Computed values

kingite (Al3(PO4)2F3·7H2O) / r²SCAN+rVV10 / in-plane me* 0.56 m0 / electron density-of-states effective mass 0.55 m0 / CB effective density of states at 300 K 1e+19 per cm³ / energy distance from the lowest conduction band to the next 1.53 eV / hole eff. mass 18 m0 / in-plane hole effective mass 12 m0
C3H7N2NaO5 in P2_12_12_1 / r²SCAN+rVV10 shifted to the HSE06 gap / optical absorption edge at 1 μm⁻¹ (direct transitions only) 5.85 eV / calculated absorption onset energy minus bandgap 0.45 eV / optical absorption edge at 10 μm⁻¹ (direct transitions only) 6.73 eV / coefficient of direct absorption for 589 nm light 0.00 per μm / η_max of an ideal 0.5 μm thick solar cell (direct transitions only) 0.0 %